Simulation summary

tetragonal Cu3Hf5 in P4/mmm was studied in r2SCAN meta-GGA (remark: metallic, and in good metals electrons carry most of the heat), where its K/G equals 2.28, its longitudinal wave speed cL equals 4.01 km s⁻¹, its transverse wave speed cT equals 2.11 km s⁻¹, its average elastic wave velocity vm equals 2.36 km s⁻¹, its ΘD equals 268 K and its amorphous limit of the lattice thermal conductivity equals 0.67 W m-1 K-1.
Within r2SCAN meta-GGA, La3GaSi3 in Imm2 (remark: metallic, and in good metals electrons carry most of the heat) is found to have a K/G of 1.52, a longitudinal wave speed cL of 5.04 km s⁻¹, a transverse wave speed cT of 2.98 km s⁻¹, an average elastic wave velocity vm of 3.30 km s⁻¹, a ΘD of 338 K and an amorphous limit of the lattice thermal conductivity of 0.72 W m-1 K-1.
tetragonal PdAg2F4 in I4/mmm was studied in r2SCAN meta-GGA, where its K/G equals 6.93, its longitudinal wave speed cL equals 3.02 km s⁻¹, its transverse wave speed cT equals 1.05 km s⁻¹, its average elastic wave velocity vm equals 1.20 km s⁻¹, its ΘD equals 144 K and its amorphous limit of the lattice thermal conductivity equals 0.47 W m-1 K-1.
Within r2SCAN meta-GGA, tetragonal Cr3N2 in I4/mmm (remark: metallic, and in good metals electrons carry most of the heat) is found to have a K/G of 1.29, a longitudinal wave speed cL of 7.89 km s⁻¹, a transverse wave speed cT of 4.87 km s⁻¹, an average elastic wave velocity vm of 5.38 km s⁻¹, a ΘD of 744 K and an amorphous limit of the lattice thermal conductivity of 2.1 W m-1 K-1.